When an adlayer of tmeda on Ni/Si-terminated NiSi(010) (axes b < a < c) (1.16 nm² cell, tmeda: tetramethylethylenediamine) is calculated with rev-vdW-DF2 (remark: not checked against measurements; a wider cell binds a lone adsorbate more strongly), the mean adsorption energy per adsorbate (negative if bound) (0.9 per nm²) is -1.53 eV. We ran r2SCAN on r2SCAN+rVV10 geometries on the 180° domain wall on (11-20) in wurtzite Al0.833Sc0.167N (the armchair inversion boundary, one random arrangement of 240 sites) (remark: not checked against measurements) and found that its wall energy is 249 mJ/m² and its mean barrier for the wall to move one step, held flat is 250 mJ/m².